* As vacancy close to the GaAs(110)/HfO2 interface, 0.9 Å into the GaAs from interface 1, the upper (110) face of GaAs against HfO2, at a site bonded to 3 Ga + 1 Hf, Fermi level at the VBM of GaAs, against grey As: hybrid DFT (HSE06) (remark: one site in one model; includes a wider rearrangement of the stack; not converged with the cell's size; not checked against measurements) E_f (q = +1) 1.33 eV, E_f (q = 0) 2.15 eV, E_f (q = -1) 2.67 eV
* 2H-MoS2 in P63/mmc, P on S's site next to a vacancy of Mo, 2H polytype, at the measured lattice, charge -3, atom: Mo with 5 S at 2.36 to 2.42 Å and 1 P at 2.47 Å, 2.5 Å from the defect: r2SCAN ΔSCF (remark: such values missed their lab check, which had only other elements) final-state relaxation contribution to the Mo 3d BE shift from the perfect-lattice value -0.12 eV
* amorphous Al2O3 with 7.2 F per nm², O atom (bonded to Ru, and to Al of the surface) of intact adsorbed RuO4, coverage 0.90 per nm²: PBEsol ΔSCF on r2SCAN+rVV10 geometries (remark: its lab check passed, but had no case like this; one small patch, and a learned potential made the glass; the surface is metastable, as it has a lower form; less sure, as electrons probably drifted into a level that the hole pulls down) binding energy Eb of the oxygen 1s level with respect to the vacuum level of the surface without adsorbates (calibrated to one measured line) 539.06 eV, O 1s relative binding energy (substrate line set to zero) 1.32 eV
* third transition state of H2F3⁻ attack on the silicon nitride model cluster Si(NH2)2(OH)-N(SiH3)2 in aqueous solution (Si–N cleavage pathway), 3 further explicit waters, etchant at 1 mol/L, associative path; at this point: Si-F forms: ωB97M-V/SMD//B3LYP-D4 (remark: the vibrations don't confirm a saddle) Wiberg bond index (WBI) for the Si-N bond to the departing group 0.71, intrinsic atomic orbital partial charge on the central silicon atom 1.84 e, IAO atomic charge on the departing N atom -1.34 e, Wiberg bond index of the forming Si–F bond 0.05